Simulation summary

| Compound | Space group | System | Theory | E(ε) − E(0) [meV per atom] | Uniaxial stress (tension positive) [GPa] |
|---|---|---|---|---|---|
| BiSbTe<sub>5</sub> | Cm, monoclinic | ε_[010] = -3%, uniaxial | r2SCAN+D3(BJ) | 5.446 | -1.576 |